Task: estimate the rev-vdW-DF2 result for In2BiSbS2 (Cm) (remark: doubtful: it includes the strain energy of another functional's geometry).
Answer: energy of mixing from InSbS and InBiS in the C2/m structure 0.418 meV/atom

Q: What does r2SCAN+rVV10 give for In4Bi3SbS4 (P1)?
A: The energy of mixing from InSbS and InBiS in the C2/m structure is -0.244 meV/atom.